compound; space group; system; functional; electronic density of states near the Fermi level (within about 0.4 eV) [states/eV per atom]
Sr₂Cu₄ZnSi₃; C222; -; BLYP; 0.401
TiTa2Si2; P4/mbm; Al substituting for Si, 1 in 12; HSE12; 0.190